We ran CCSD(T)//ωB97X-D3(BJ) on the gas-phase dissociative electron attachment e⁻ + ZnMeF → ZnMe⁻ + F (remark: not checked against measurements) and found that its thermochemical onset at 0 K is 4.77 eV.
We ran RPBE//rev-vdW-DF2 on MoF5* + H* → MoF4* + HF* on the Si-terminated (10-11) surface of hexagonal MoSi2 (remark: this method puts whole depositions too far uphill; the surface itself rearranges) and found that its ΔE_rxn (species adsorbed separately) is 0.64 eV.